DFT results

Q: What does r2SCAN give for ordered PdTe0.5S1.5 (#4)?
A: The average DOS within approximately ±0.4 eV of the Fermi level is 0.565 states/eV per atom.

Q: What does PBE give for a neutral Rh-on-Pt antisite in RhPtAl2 (P4/mmm) (under -2.25% of biaxial strain in the (001) plane, 32-atom cell)?
A: The average DOS within approximately ±0.4 eV of the Fermi level is 0.495 states/eV per atom.

Task: estimate the PBEsol result for Ti2PtAu (#123).
Answer: average DOS within approximately ±0.4 eV of the Fermi level 1.107 states/eV per atom

Task: estimate the PBEsol result for Si-site Ni (site 8 of 8) in Hf4ZrTi2IrSi8 (#6) (1 in every 16 substituted).
Answer: average DOS within approximately ±0.4 eV of the Fermi level 0.434 states/eV per atom

Task: estimate the LAK result for ordered FeSn0.5Si0.5 (#187).
Answer: average DOS within approximately ±0.4 eV of the Fermi level 0.432 states/eV per atom, spin polarization P close to the Fermi level 2.16 % and maximum spin magnetic moment on a single atom 2.414 μB

Task: estimate the PBEsol result for Ta2Mo2CN3 (#156).
Answer: average DOS within approximately ±0.4 eV of the Fermi level 0.376 states/eV per atom

Task: estimate the r2SCAN+rVV10 result for WAl5 (#182).
Answer: average DOS within approximately ±0.4 eV of the Fermi level 0.175 states/eV per atom

Task: estimate the PBE result for NbMo3Se8 (Pmm2) (remark: doubtful).
Answer: average DOS within approximately ±0.4 eV of the Fermi level 0.280 states/eV per atom

Task: estimate the rSCAN result for Ag6AlSb (#25).
Answer: average DOS within approximately ±0.4 eV of the Fermi level 0.241 states/eV per atom

Q: What does GFN1-xTB (tight binding) give for Sn-site Al in ordered Sn0.125Ge0.75Si0.125 (#156) (1 in every 4 substituted)?
A: The average DOS within approximately ±0.4 eV of the Fermi level is 0.126 states/eV per atom.

Q: What does PBEsol give for Sn2Ge2S5Se3 (Cm) (remark: doubtful)?
A: The average DOS within approximately ±0.4 eV of the Fermi level is 0.139 states/eV per atom.

Q: What does r2SCAN+D3(BJ) give for a neutral vacant Li site in LiRuIn2 (#225) (32-atom simulation cell)?
A: The average DOS within approximately ±0.4 eV of the Fermi level is 0.442 states/eV per atom.

Q: What does AM05 give for RuNiAl4 (R-3m)?
A: The average DOS within approximately ±0.4 eV of the Fermi level is 0.492 states/eV per atom.

Q: What does PBEsol give for a neutral vacant Si site (next to 1 Ge and 3 Sn) in ordered Sn0.5Ge0.25Si0.25 (#156) (32-atom simulation cell)?
A: The average DOS within approximately ±0.4 eV of the Fermi level is 0.237 states/eV per atom.

Task: estimate the rev-vdW-DF2 result for 1T-TaSe2 (P-3m1) (under -2.25% of biaxial strain in the (0001) plane).
Answer: average DOS within approximately ±0.4 eV of the Fermi level 0.455 states/eV per atom

Task: estimate the LDA result for Ti2CS (P63/mmc).
Answer: average DOS within approximately ±0.4 eV of the Fermi level 0.313 states/eV per atom

Task: estimate the r2SCAN+D3(BJ) result for Bi substituting for Nb in 1T-NbSe2 (P-3m1) (11.1% Bi) (remark: doubtful: a reported test of magnetic order or of stability may not show what is said of it).
Answer: average DOS within approximately ±0.4 eV of the Fermi level 0.376 states/eV per atom

Q: What does PBE give for Co-site Ag in CoNi2S4 (#141) (1 in every 4 substituted)?
A: The average DOS within approximately ±0.4 eV of the Fermi level is 0.571 states/eV per atom.

Task: estimate the PBE result for bcc gold.
Answer: average DOS within approximately ±0.4 eV of the Fermi level 0.287 states/eV per atom

Q: What does PBEsol give for neutral interstitial O in Ta2CuAl (#47) (32-atom simulation cell)?
A: The average DOS within approximately ±0.4 eV of the Fermi level is 0.509 states/eV per atom.

Task: estimate the r2SCAN result for Ga substituting for Ge in TiVSiGe (Pm) (under -0.8% of biaxial strain in the (010) plane (on the ordered crystal's own axes), 1 in 6).
Answer: average DOS within approximately ±0.4 eV of the Fermi level 0.615 states/eV per atom

Task: estimate the PBE result for Pd5NiTe6 (#164).
Answer: average DOS within approximately ±0.4 eV of the Fermi level 0.579 states/eV per atom

Task: estimate the PBEsol result for a neutral Fe-on-Mn antisite in FeMn (Pm-3m) (32-atom cell).
Answer: average DOS within approximately ±0.4 eV of the Fermi level 1.277 states/eV per atom, spin polarization P close to the Fermi level 50.10 %, total magnetic moment per cell 49.71 μB and maximum spin magnetic moment on a single atom 2.118 μB

Task: estimate the LDA result for Zr5Al2C3 (R-3m).
Answer: average DOS within approximately ±0.4 eV of the Fermi level 0.357 states/eV per atom